Computed values

| compound | theory | remark | free energy of adsorption with harmonic vibrational contributions at 200 °C and 10 Pa [eV] | free energy of adsorption with harmonic vibrational contributions at 300 °C and 10 Pa [eV] | free energy of adsorption with harmonic vibrational contributions at 400 °C and 10 Pa [eV] |
|---|---|---|---|---|---|
| BH$_2$OC(CH$_3$)(CHC(CH$_3$)(O)) adsorbed on the Mo(110) surface | optB88-vdW//rev-vdW-DF2 | the same calculation in rev-vdW-DF2 missed its lab check on binding energies | -1.79 | -1.46 | -1.14 |